First-principles data

formula	case	method	remark	transition level above valence band of amorphous La2O3 (-1/-2) [eV]	transition level below conduction band of amorphous La2O3 (-1/-2) [eV]	transition level above valence band of amorphous SiO2 (-1/-2) [eV]	transition level below conduction band of amorphous SiO2 (-1/-2) [eV]
interstitial oxygen near the interface between amorphous La2O3 and the underlying amorphous SiO2	2.0 Å into the amorphous SiO2 from interface 1, bonded to 1 La + 1 O + 1 Si at charge 0, bonded to 2 Si at charge -2	HSE06 hybrid DFT	one site in one model; a metastable level; includes a wider rearrangement of the stack; the defect moves or rebonds away from this site; its depth differs with its charge; this method missed its lab check	0.04	4.68	2.08	5.40